We ran r²SCAN + one-dimensional multiphonon theory with HSE06 coupling on C_O–H_i in HZO (space group Pc, no. 7) (on the O site with 2 Hf + 1 Zr neighbours at a mean 2.11 Å, net spin 1 μB at charge +2 and 0 μB at charge +1, in a metastable form at charge +1) (remark: it has rearranged away from the named sites; one charge is never the lowest (negative U); other routes probably dominate; such values missed their lab check badly, and real capture can be far faster) and found that its electron capture cross section by direct multiphonon emission at 300 K for the defect in charge state +2 is 1e-21 cm².

When the reaction Ti(C6H6)2* → Ti(cyclo[CCHCHCHCHCH])(C6H6)* + H* on Si-terminated C54-TiSi2(111) precovered with 7.7 CH3 per nm² (1.82 nm² cell) is calculated with RPBE//rev-vdW-DF2 (remark: the surface itself rearranges; the layer rearranges into a higher form than its reference, and a lower one may exist; the barrier may be too low, as DFT didn't follow the whole path; it binds differently on the clean surface), the transition-state energy relative to that on the clean surface, both referenced to the gas phase is 3.69 eV.

When a 5-atom Al cluster on bare Ge(100), with buckled dimers (p(2×2)) (lowest form found, unreacted with the surface) is calculated with r²SCAN+rVV10 (remark: this method missed its lab check; the intact adatom is only metastable; a much lower form may have been missed; rests on an intact structure that is metastable against reacting with the surface; the flat form isn't level), the average adatom–adatom binding energy per atom of the cluster, isolated-adatom reference (positive = attractive) is 0.55 eV.

When an O atom (bonded to 1 Ga and 3 Zn; 3.68 Å from the defect) at interstitial H (charge -1; as H on metal; nearest metals Zn at 1.7 Å, Ga at 1.8 Å, Ga at 2.7 Å, Zn at 2.8 Å and Zn at 3.0 Å) in amorphous Ga-Zn-O with Ga:Zn = 1:2 is calculated with DFT-r2SCAN (remark: such values missed their lab check; a learned potential made the glass; usually not the lowest form at this charge; includes a lasting rearrangement of the glass), the ¹⁷O quadrupole coupling constant (C_Q) is -2.65 MHz and the EFG asymmetry parameter η is 0.30.

We ran DFT-PBEsol on the band of the rock of NH2 bonded to Si (mixed with the bend of NH bonded to two Si; the lower in wavenumber of 2 such; one mode per cell) at the reacting site before the step N-MoF5* + NH3 → N-MoF4(NH2)* + HF (earlier: MoF6 binds at N-H and loses F as HF; one surface proton had also moved) on β-Si3N4(0001) with 6.0 NH2 and 6.0 NH per nm² (1.5 nm² cell) (remark: such values missed their lab check in r2SCAN+rVV10) and found that its ω_harm is 782 1/cm.

When ZnO in the flat-layer P6_3/mmc-type hexagonal structure (planarity imposed), with Li on 25% and Al on 25% of cation sites (stress-free, one quasi-random Zn24Li12Al12O48 cell) is calculated with DFT-r2SCAN (remark: the same calculation in HSE06 missed its lab check), the calculated bandgap energy (counting any defect levels) is 1.45 eV.

We ran r²SCAN+rVV10 on La/W co-doped tetragonal Hf0.5Zr0.5O2 (P42/nmc) with 6.25% La and 3.12% W on the cation sites (stress-free, one quasi-random Zr15Hf14La2WO64 cell) (remark: not checked against measurements) and found that its calculated bandgap energy (counting any defect levels) is 3.25 eV.

When the ligand transfer F* + AlCl(CH3)2 → Cl* + AlF(CH3)2, which hands Cl to a top Al atom (originally bonded to 5 F; already with 2 Cl in place of as many F) on α-AlF3(01-12) at its fivefold-coordinated site (1.92 nm² cell) is calculated with HSE06-D3(BJ)//r²SCAN+rVV10 (remark: not checked against measurements; other bonds change too), the final-state energy before desorption, relative to the separated reactants is -0.77 eV.